non-crystalline SiO2 with 4.1 surface OH groups per square nanometer, reaction O-H* + Mo(NtBu)2(NMe2)2 → O-Mo(NtBu)2(NMe2)* + HNMe2 (Mo(NtBu)2(NMe2)2 = bis(tert-butylimido)bis(dimethylamido)molybdenum) at a full inhibitor layer of (dimethylamino)trimethylsilane (bound by SiMe3(NMe2) + H* → SiC3H9* + C2H7N; 2.8 per nm²), less one molecule per cell,, 1.45 nm² cell, gas at 10 Pa by transition-state theory on ωB97M-V//r2SCAN+rVV10 (remark: not checked against measurements; one patch of a glass that a learned potential made; the slab has a lower form; with estimated vibrations) -> log10 of the net rate per site in s⁻¹ at 150 °C, ignoring competing reactions 3.2, log10 of the net rate per site in s⁻¹ at 250 °C, ignoring competing reactions 1.8, log10 of the net rate per site in s⁻¹ at 350 °C, ignoring competing reactions 0.8
gaseous Al(OMe)⁺, doublet, cation of: methoxoaluminium by ωB97X-D3(BJ) -> net Hirshfeld charge on the Al atom 1.06 e, net Hirshfeld charge on the methoxide ligand -0.06 e, Hirshfeld spin on Al 0.95, Hirshfeld spin population on the methoxy ligand 0.05
gas-phase dissociative electron attachment e⁻ + SiH(NsBu2) → Si(NsBu2) + H⁻ by r2SCAN-D4//ωB97X-D3(BJ) (remark: not checked against measurements) -> thermochemical threshold at 0 K 2.41 eV
the gas-phase dissociative ionization e⁻ + Hf(SiMe3)Cl3 → HfCl3 + SiMe3⁺ + 2 e⁻ by r2SCAN-D4//ωB97X-D3(BJ) (remark: not checked against measurements) -> thermochemical threshold at 0 K 8.82 eV
amorphous HfO2 between Ti3AlC(001) electrodes, O atom (bonded to 3 Hf at 1.97 to 2.08 Å; 4.1 Å into the amorphous HfO2 from the electrode's outer plane) in a stack by PBEsol ΔSCF on r2SCAN geometries (remark: atoms' shifts narrowly missed their lab check; one small model of the interface; the stack's own moments are left out; the oxide's binding energies are probably too high) -> O 1s core-electron binding energy (CEBE) from the Fermi level, with one-line calibration to experiment 531.25 eV
the aqueous cleavage of the Si-Si bond of SiH2-Si on an edge of a ten-atom cage cut from silicon and capped with H, as on a (100) face (a cluster model of silicon) by HF2⁻, 3 further explicit waters, etchant at 1 mol/L, associative path by LC-ωPBE-D3(BJ)/SMD//B3LYP-D4 (remark: this method missed its lab check; rough, as its top isn't a saddle; B3LYP-D4 and ωB97M-V disagree, so the saddle may be misplaced) -> overall free-energy barrier ΔG‡ (25 °C, largest climb from the reactants or any earlier minimum) 122.1 kJ/mol, base-10 logarithm of the per-bond Eyring rate in s⁻¹ at 25 °C and an etchant concentration of 1 mol L⁻¹ -8.6
Ca and Zr co-doped wurtzite AlN (16.7% and 16.7% of cation sites, respectively), (0001) film at -1% biaxial strain, one quasi-random Al32Ca8Zr8N48 cell by r2SCAN+rVV10 -> mean Al charge state from Bader partitioning, positive for electron loss 2.49 e, mean Ca charge state from Bader partitioning, positive for electron loss 1.43 e, mean Zr charge state from Bader partitioning, positive for electron loss 2.26 e, mean N charge state from Bader partitioning, positive for electron loss -2.27 e
dissociative ionization of gaseous WO by electron impact to give W + O⁺ + 2 e⁻ by ωB97M-V//ωB97X-D3(BJ) (remark: not checked against measurements; includes a large, rough spin-orbit shift; a ground state's spin is unsure) -> thermochemical threshold at 0 K 21.10 eV
reaction cyclo[CH2CHCHCHCHCH]* → C6H6* + H* on Mo/N-terminated β-Mo2N(001) by rev-vdW-DF2 -> C-H separation at the saddle point for the dissociating bond 1.47 angstrom, magnitude of the imaginary vibrational wavenumber at the saddle point, slab kept rigid 811 cm⁻¹, Bader charge on the adsorbate in the transition state (net) -0.98 e, ZPE(TS) − ZPE(reactant state) -0.13 eV
t-ZrO2 (112) slab in vacuum (P42/nmc, 8 cation layers), indexed on a 3.6 × 3.6 × 5.2 Å cell, with 3 HCl taken up on each face per 37 Å² cell by one-shot HSE06 on r2SCAN+rVV10 orbitals and geometries (remark: not checked against measurements; it may have no barrier to the lower form; sensitive to the arrangement of H; only metastable; the k-mesh can miss a band edge) -> electron affinity from the bulk CBM, averaged over both surfaces 3.71 eV
gaseous OsO, name: osmium monoxide by ωB97M-V without VV10//ωB97X-D3(BJ) (remark: a ground state's spin is unsure; spin-contaminated; lacks the spin-orbit correction) -> μ 2.27 D, mean static electronic polarizability ⟨α⟩ 7.82 Å³
a-Si3N4 surface bearing 4.3 NH2 groups and 4.3 NH groups per nm², Mo(CO)6 adsorbed on a full inhibitor layer of acetylacetone (enol) (bound by Hacac + NH2* → C5H7O2* + NH3; 3.4 per nm²), 1.16 nm² cell, gas at 10 Pa by transition-state theory on rev-vdW-DF2//r2SCAN+rVV10 (remark: not checked against measurements; one patch of a glass that a learned potential made; the slab has a lower form; with estimated vibrations) -> base-10 logarithm of the equilibrium fractional coverage of the intact adsorbate at 250 °C, without reactions -9.3
boron-doped wurtzite Al0.67Sc0.33N (4.17% of cation sites), stress-free, one quasi-random Al30Sc16B2N48 cell, uniform polarization reversal through the layered hexagonal structure by r2SCAN (remark: not checked against measurements) -> ferroelectric switching barrier 121.7 meV per formula unit, reaction energy of polarization switching, E_final − E_initial, without dopant rearrangement 1.4 meV per formula unit
interstitial O2 molecule in a-InGaZnO of composition In:Ga:Zn = 1:1:2, charge 0, as a triplet O2 molecule, with O bonded to no metal, and O bonded to no metal by r2SCAN (remark: a learned potential made the glass) -> interatomic distance in the O–O bond 1.209 angstrom, harmonic wavenumber of the highest localised defect vibration (host immobilised) 1536 cm⁻¹, average net Bader charge on that O -0.07 e
reaction Rh(cyclo[CH2CHCHCHCHCH])(EtCp)* → Rh(EtCp)* + cyclo[CH2CHCHCHCHCH]* on Rh(111) by harmonic transition-state theory on optB88-vdW//rev-vdW-DF2 (remark: the same calculation in rev-vdW-DF2 missed its lab check on barriers; an earlier saddle may be higher) -> log10 of the forward rate coefficient in s⁻¹ at 200 °C 6.5, log10 of the forward rate coefficient in s⁻¹ at 300 °C 7.6, log10 of the forward rate coefficient in s⁻¹ at 400 °C 8.4, log₁₀(k_−1/s⁻¹), reverse step, per site with θ = 1 for each reacting adsorbate, T = 300 °C 2.7
InGaZnO4 in the amorphous state, 13 non-hydroxyl O atoms (those within 4 Å of the defect) at interstitial H (charge +1; as a hydroxyl; nearest metals Zn at 2.3 Å, Zn at 2.4 Å, Zn at 2.5 Å, In at 2.5 Å and In at 2.7 Å) by r2SCAN (remark: not checked against measurements; a learned potential made the glass; without the cell's charged background, about 0.2 eV higher per unit of positive charge) -> average initial-state O 1s core-level binding energy shift relative to the same atoms in the defect-free structure 0.10 eV